First-principles data

1. NbWIr2O8 (Cmmm), neutral W-on-Ir antisite, 24-atom cell: optB88-vdW (remark: doubtful) D(E) averaged from about 0.4 eV below to about 0.4 eV above EF 0.367 states/eV per atom
2. β-Si3N4 (P63/m), B substituting for Si, 8.33% B: DFT-PBEsol (remark: doubtful: the moment doesn't fit the electron count, so bands are partly filled on this k-mesh) M_tot per cell 0.778 μB, largest atomic spin magnetic moment 0.138 μB